Simulation summary

gaseous CdCl2, name: cadmium dichloride | binary-encounter-Bethe (BEB) theory on G0W0 levels//ωB97X-D3(BJ) (remark: not checked against measurements) | σ$_{ion}$ (total, electron impact, 12 eV): 0.104 Å² | σ$_{ion}$ (total, electron impact, 15 eV): 1.71 Å² | σ$_{ion}$ (total, electron impact, 20 eV): 4.17 Å² | σ$_{ion}$ (total, electron impact, 30 eV): 7.73 Å² | σ$_{ion}$ (total, electron impact, 50 eV): 10.6 Å² | σ$_{ion}$ (total, electron impact, 70 eV): 11.1 Å²
gaseous GeH3Cl, name: chlorogermane | binary-encounter-Bethe (BEB) theory on G0W0 levels//ωB97X-D3(BJ) (remark: not checked against measurements) | σ$_{ion}$ (total, electron impact, 12 eV): 0.0975 Å² | σ$_{ion}$ (total, electron impact, 15 eV): 1.18 Å² | σ$_{ion}$ (total, electron impact, 20 eV): 3.33 Å² | σ$_{ion}$ (total, electron impact, 30 eV): 6.14 Å² | σ$_{ion}$ (total, electron impact, 50 eV): 8.01 Å² | σ$_{ion}$ (total, electron impact, 70 eV): 8.15 Å²
gaseous GaHBr2, name: dibromohydridogallium | binary-encounter-Bethe (BEB) theory on G0W0 levels//ωB97X-D3(BJ) (remark: not checked against measurements) | σ$_{ion}$ (total, electron impact, 12 eV): 0.464 Å² | σ$_{ion}$ (total, electron impact, 15 eV): 2.47 Å² | σ$_{ion}$ (total, electron impact, 20 eV): 5.49 Å² | σ$_{ion}$ (total, electron impact, 30 eV): 9.00 Å² | σ$_{ion}$ (total, electron impact, 50 eV): 11.4 Å² | σ$_{ion}$ (total, electron impact, 70 eV): 11.6 Å²
gaseous GeMe2Br2, name: dibromodimethylgermane | binary-encounter-Bethe (BEB) theory on Hartree-Fock orbitals with an ωB97M-V threshold (remark: not checked against measurements) | σ$_{ion}$ (total, electron impact, 12 eV): 0.608 Å²